## amorphous Ge23Sn14Si6Te57
r²SCAN with HSE06's shift results
remark: a learned potential made the glass; this method failed a lab check: Tauc gap, between like materials
calculated Tauc gap: 0.327 eV

## a-SbSe (atomic ratio Sb:Se = 28:72)
r²SCAN with HSE06's shift results
calculated Tauc gap: 1.402 eV
n (λ = 1550 nm): 3.026